compound & space group & theory & mean interband ε2 from 800 to 2500 nm \\
\hline
Cu5Au & No. 38 & r²SCAN & 14 \\
Lu3Cu4Si4 & No. 71 & r²SCAN & 20 \\
MgRh2Cu & No. 123 & r²SCAN & 40 \\
LuPo & Fm-3m & r2SCAN+rVV10 & 9.5 \\